Calculated properties

bare W(110), reaction Hf(NMe2)4 → C8H23HfN4* + H* (by C-H scission; Hf(NMe2)4 = tetrakis(dimethylamido)hafnium) at a full inhibitor layer of (3-aminopropyl)triethoxysilane (bound by APTES → SiC7H18NO2* + C2H5O*; 1.3 per nm²), 1.48 nm² cell; rev-vdW-DF2//r²SCAN+rVV10 (remark: not checked against measurements; a product has no bond to the surface, and might desorb; the reference layer relaxed to a lower form); ΔE, separated reactants → adsorbed products 0.42 eV